DFT results

formula  symmetry  system  theory  result
CrAsSe  P213  (001) surface, 6.0 Å film  r²SCAN  VBM depth below vacuum 5.0 eV
Mn$_5$WTa$_4$(101) slab  P4/mmm  11.8 Å thick  HSE12  vacuum work function 4.0 eV